Calculated properties

NiCoMn2Sb2 (R3m, no. 160) was studied in PBEsol, where its mean density of states in a window of roughly ±0.4 eV centred on EF equals 0.404 states/eV per atom, its near-EF spin polarization equals 78.20 % and its maximum site-projected spin moment equals 3.393 Bohr magnetons. Within optB88-vdW, neutral Ti on the Hf site (Ti_Hf) in TiHfN (Cmmm, no. 65) (simulation box of 24 atoms) is found to have a mean density of states in a window of roughly ±0.4 eV centred on EF of 0.516 states/eV per atom.